Calculated properties

## (110) tetragonal Ta2Co2AlSb surface (space group I-42d), 10.2 Å slab
hybrid DFT (HSE06) results
valence band maximum below the vacuum level: 4.37 eV

## tetragonal Y2Rh3GaGe4 (space group P-4m2), Pb atom occupying a Ga lattice site, 1/4 substitution
DFT (r2SCAN) results
DOS near EF (about ±0.4 eV): 0.430 states/eV per atom

## (100) tetragonal MnCoZn2 surface (space group I4/mmm), 3.6 Å slab
DFT (r2SCAN) results
net magnetic moment μ: 1.50 μB/atom

## BaRhZn2 (space group R3m), (11-20) surface, 4.4 Å film
hybrid DFT (HSE06) results
work function: 2.73 eV

## tetragonal ordered Hf0.5Ti0.5Rh3 (space group P4/mmm), neutral Hf vacancy, 32-atom supercell, elemental reference states
PET-MAD-S 1.6 (machine-learned potential) results
formation energy: 5.71 eV

## CoO8Cl2, Br atom occupying a Cl lattice site in a sheet, 1/6 substitution
PBEsol+U results
net spin magnetic moment per cell: 9 μB
highest spin moment of any atom: 2.759 μB

## rhombohedral ordered InP0.375As0.5Sb0.125 (space group R3m)
HISS results
computed energy gap between occupied and unoccupied states: 0.055 eV

## trigonal zinc(II) oxide (ZnO) (space group P3m1), Cu atom occupying a Zn lattice site, 1/18 substitution
DFT (r2SCAN) results
cell parameter a: 3.236 Å
c-axis length: 5.237 Å
mean distance between the dopant and its 4 nearest neighbours: 1.985 Å
volumetric strain based on volume per atom: -0.103 %

## Cu3Au-type Pd3Sn, Y atom occupying a Sn lattice site, 1/8 substitution
DFT (PBEsol) results
computed energy gap between occupied and unoccupied states: 0.000 eV

## orthorhombic Ag2Al (space group Fmmm)
hybrid DFT (HSE06) results
computed VBM–CBM gap: 0.00 eV

## NbRuPt2 (space group P4/mmm)
TASK results
DOS near EF (about ±0.4 eV): 0.533 states/eV per atom

## Pt2AuSn4, film, in (0001) orientation,, slab thickness of about 9 Å, indexed in the ordered cell, Sn atoms nearest the surface replaced with Si
DFT (PBEsol) results
computed VBM–CBM gap: 0.00 eV

## MgCuSb (space group Pnma), Sn substituting for Sb, 1 in 16
optB88-vdW results
DOS near EF (about ±0.4 eV): 0.157 states/eV per atom

## orthorhombic ordered Cs0.25Rb0.75CO (space group Amm2)
vdW-DF-C09 results
remark: doubtful
hole effective mass (harmonic mean over directions): 3.164 m_e

## tetragonal TaMo2 (space group I4/mmm)
vdW-DF-cx results
DOS near EF (about ±0.4 eV): 0.482 states/eV per atom

## monoclinic LaScTl2Se4 (space group P2/m), neutral Se vacancy (next to 1 La, 2 Sc and 3 Tl), 32-atom supercell, elemental reference states
hybrid DFT (HSE06) results
remark: doubtful: it includes the strain energy of another functional's geometry
formation energy: 3.63 eV

## (10-10) rhombohedral Mg5Zn surface (space group R32), 9.2 Å slab
HISS results
computed VBM–CBM gap: 0.00 eV

## (100) tetragonal La4In2O surface (space group I4/mmm), 7.3 Å slab
hybrid DFT (HSE06) results
work function: 2.66 eV

## orthorhombic La2Rh2Au (space group Cmmm), neutral Au vacancy, simulation box of 25 atoms
AM05 results
DOS near EF (about ±0.4 eV): 0.622 states/eV per atom

## rhombohedral Ba2PtGa (space group R3m), neutral Ga vacancy, simulation box of 28 atoms
HISS results
DOS near EF (about ±0.4 eV): 0.740 states/eV per atom

## monoclinic W2Re2MoS6Se4 (space group Cm)
r2SCAN+D3(BJ) results
mean atomic volume: 18.9 A^3/atom

## hexagonal YCu4Ga6 (space group P-6m2), Si atom occupying a Ga lattice site (12-fold site), 5.56% Si-doped
DFT (PBEsol) results
DOS near EF (about ±0.4 eV): 0.319 states/eV per atom

## trigonal ordered CdSe0.75Te0.25 (space group P3m1)
DD-PBE0 results
computed largest spacing between adjacent energy levels near the Fermi level: 0.854 eV
computed energy gap between occupied and unoccupied states: 0.854 eV

## wolframite indium tantalate (space group P2/c), Y atom occupying a Ta lattice site, 1/4 substitution
HSE12s results
computed largest spacing between adjacent energy levels near the Fermi level: 2.959 eV
computed energy gap between occupied and unoccupied states: 2.177 eV
net spin magnetic moment per cell: 2 μB
highest spin moment of any atom: 0.807 μB